[PBE+D3(BJ)] Nb2Pt2SSe7 (#6): average distance between Nb and its 8 nearest neighbours = 2.698 Å
[GGA-PBEsol] Sc2Ge4TaNbO16 (#5): average distance between Nb and its 8 nearest neighbours = 2.111 Å, average distance between Ta and its 8 nearest neighbours = 2.109 Å